Calculated properties

- amorphous InGaZnO4 (cooled at 3 K/ps), O atom (bonded to 1 In and 2 Ga; to 2 In and 2 Ga without the defect; 3.35 Å from the defect) at an O vacancy (charge +2; the missing O was bonded to 3 Ga; nearest metals Ga at 1.7 Å, Ga at 2.1 Å, Ga at 2.7 Å, Ga at 2.7 Å and In at 3.3 Å): HSE06 on r²SCAN geometries (remark: such values missed their lab check; a learned potential made the glass; includes a lasting rearrangement of the glass) ¹⁷O quadrupole coupling constant (C_Q) 3.67 MHz